Computed values

CrFe2ZnN (P4/mmm, #123) was studied in optB88-vdW, where its N(E) within ~0.2 eV of EF equals 0.879 states/eV per atom, its spin polarization around the Fermi energy equals -38.17 % and its maximum spin magnetic moment on a single atom equals 1.945 μB.

When unstrained Pd (Fm-3m) is measured, the plasma energy is 5.5 eV and the plasma energy is 6.5 eV (crystalline, Drude fit). Within optB88-vdW, fcc Pd (uniaxially strained by -1.6% along [111]) is found to have a N(E) within ~0.2 eV of EF of 2.269 states/eV per atom, a mean magnitude of the group velocity on the Fermi surface of 2.824 10⁵ m/s, a polarization-averaged intraband plasma energy of 7.148 eV, an intraband plasma frequency ωp (E ∥ ab) of 6.995 eV, an ωp ∥ c of 7.445 eV and a direction-averaged resistivity scaling figure of merit (ρ0λ) of 4.272 10⁻¹⁶ Ω m².

Within AM05, Mn2RhIn (F-43m, #216) (remark: not the ground state) is found to have a N(E) within ~0.2 eV of EF of 1.017 states/eV per atom, a mean magnitude of the group velocity on the Fermi surface of 2.235 10⁵ m/s, a spin polarization around the Fermi energy of -51.39 % and a maximum spin magnetic moment on a single atom of 3.473 μB.

TaRhPt (P6_3/mmc, #194) was studied in DFT-PBEsol, where its N(E) within ~0.2 eV of EF equals 0.625 states/eV per atom, its Hill-averaged shear modulus GH equals 70.28 GPa, its E_VRH equals 194.1 GPa, its elastic constant C11 equals 418.9 GPa, its elastic constant C12 equals 294.3 GPa and its elastic constant C13 equals 133.0 GPa.

Within vdW-DF3-opt2, Cu2HfP2 (P-3m1, #164) is found to have a N(E) within ~0.2 eV of EF of 0.129 states/eV per atom.

Within optB88-vdW, HfWB2 (Amm2, #38) is found to have a N(E) within ~0.2 eV of EF of 0.173 states/eV per atom and a mean magnitude of the group velocity on the Fermi surface of 4.861 10⁵ m/s.

Within DFT-r2SCAN, Ru3Ni (P-6m2, #187) is found to have a N(E) within ~0.2 eV of EF of 0.918 states/eV per atom, a mean magnitude of the group velocity on the Fermi surface of 4.230 10⁵ m/s, a polarization-averaged intraband plasma energy of 6.606 eV, an intraband plasma frequency ωp (E ∥ ab) of 7.058 eV, an ωp ∥ c of 5.592 eV and a direction-averaged resistivity scaling figure of merit (ρ0λ) of 6.045 10⁻¹⁶ Ω m².

Within DFT-PBEsol, InAl3N3P (P3m1, #156) is found to have a N(E) within ~0.2 eV of EF of 0.087 states/eV per atom.